DFT results

amorphous HfO2 with 6.7 OH per 100 Å² of surface, reaction O-[C4H12NSi]* + Hf(OiPr)4 → O-Hf(OiPr)3* + [C4H12NSi]OiPr (Hf(OiPr)4 = tetraisopropoxohafnium) at a full inhibitor layer of bis(dimethylamino)dimethylsilane (bound by SiMe2(NMe2)2 + H* → SiC4H12N* + C2H7N; 1.7 per nm²), less one molecule per cell,, lateral cell area: 1.19 nm² by ωB97M-V//r2SCAN+rVV10 (remark: not checked against measurements; crowded by its periodic images; one patch of a glass that a learned potential made) -> ΔE‡ (from the adsorbed state) 1.48 eV
clean (110) surface of tungsten, reaction Al(iBu)3 → Al(iBu)2* + iBu* (Al(iBu)3 = triisobutylaluminium) at a full inhibitor layer of (dimethylamino)trimethylsilane (bound by SiMe3(NMe2) → SiC5H14N* + ½ H2; 2.0 per nm²), lateral cell area: 1.48 nm² by rev-vdW-DF2//r2SCAN+rVV10 (remark: not checked against measurements; the inhibitors move aside, over an unknown barrier) -> reaction energy before product desorption, relative to the separated reactants 1.01 eV
clean (0001) surface of ruthenium, tris(acetylacetonato)ruthenium adsorbed on a full inhibitor layer of acetic acid (bound by AcOH → C2H3O2* + ½ H2; 7.6 per nm²), A = 1.57 nm², P = 10 Pa by transition-state theory on r2SCAN+rVV10 (remark: not checked against measurements; with estimated vibrations) -> lg θ_eq for molecular adsorption at 250 °C, with no reactions considered -10.7
β-Si3N4(0001) with 6.0 OH and 6.0 NH per nm², carrying the product of O-H* + Mo(PhEt)2 → O-Mo(PhEt)(PhEt·H)*, reaction Mo(PhEt)(PhEt·H)* + H2 → Mo(PhEt·H)(H2)* + PhEt (with the co-reactant's H-H bond parted), A = 1.50 nm², P = 10 Pa by transition-state theory on ωB97M-V//r2SCAN+rVV10 (remark: not checked against measurements; a lower path may exist; from a constrained structure, not a true saddle; the adsorbed product is no minimum; the products lie above the transition state; the reference surface relaxed to a lower form; the slab has a lower form; the surface rearranged as it relaxed; with estimated vibrations) -> log10 of net reaction events per site per second at 150 °C, disregarding competing reactions -9.6, log10 of net reaction events per site per second at 250 °C, disregarding competing reactions -7.2, log10 of net reaction events per site per second at 350 °C, disregarding competing reactions -5.5, log10 of net reaction events per site per second at 450 °C, disregarding competing reactions -4.3
TiN (100), bare, reaction Ru(tmm)(CO)3 → Ru(tmm)(CO)2* + CO* (Ru(tmm)(CO)3 = tricarbonyl(trimethylenemethane)ruthenium) at a full inhibitor layer of pinacolborane (bound by HBpin → HBpin*; 2.2 per nm²), less one molecule per cell,, lateral cell area: 1.78 nm² by optB88-vdW//r2SCAN+rVV10 (remark: not checked against measurements; an unconfirmed saddle; its electronic state is in doubt; the inhibitors move aside, over an unknown barrier) -> transition-state energy referenced to the reactants at infinite separation -0.77 eV, ΔE‡ (from the adsorbed state) 0.52 eV, ΔE_TS = E_TS(with inhibitor) − E_TS(without inhibitor), best site on each surface -0.19 eV
a-WO3 with 4.1 OH/nm² (W native oxide model), reaction O-H* + MoO2Cl2 → O-MoO2Cl* + HCl at a full inhibitor layer of 3-hexyne (bound by hexyne + H* → C6H11*; 2.7 per nm²), lateral cell area: 1.46 nm² by rev-vdW-DF2//r2SCAN+rVV10 (remark: not checked against measurements; one patch of a glass that a learned potential made) -> reaction energy before product desorption, relative to the separated reactants 0.75 eV, reaction energy between isolated reactants and isolated products 1.03 eV
clean (110) surface of molybdenum, reaction CoCp2 → C10H9Co* + H* (by C-H scission; CoCp2 = bis(cyclopentadienyl)cobalt), A = 1.12 nm², P = 10 Pa by transition-state theory on r2SCAN+rVV10 (remark: this method missed its lab check on sticking probabilities; crowded by its periodic images) -> log10 of the rate constant of the reverse reaction in s⁻¹ at 250 °C 3.7, log10 of the reactive sticking coefficient at 250 °C 0.0
methylated amorphous SiO2 (a model of SiOCH), with 2.8 Si-CH3 and 1.4 OH per nm², reaction Ru(acac)2(CO)2 → Ru(acac)2(CO)* + CO (Ru(acac)2(CO)2 = bis(acetylacetonato)dicarbonylruthenium) at a full inhibitor layer of acetic acid (bound by AcOH + OH* → C2H3O2* + H2O; 0.7 per nm²), 1.45 nm² cell by optB88-vdW//r2SCAN+rVV10 (remark: not checked against measurements; one patch of a glass that a learned potential made; the slab may have a lower form) -> transition-state energy referenced to the reactants at infinite separation 0.90 eV, ΔE_TS = E_TS(with inhibitor) − E_TS(without inhibitor), best site on each surface 0.49 eV, reaction energy before product desorption, relative to the separated reactants 0.50 eV, reaction energy between isolated reactants and isolated products 0.92 eV